Computed values

Formula, Symmetry, Theory, Remark, Mixing energy relative to Na2S3 and Li2S3 in the Cmc21 structure [meV atom⁻¹]
NaLiS3, Cmc21, PBEsol, doubtful: the cell and its end members may not have kept one structure, -8.458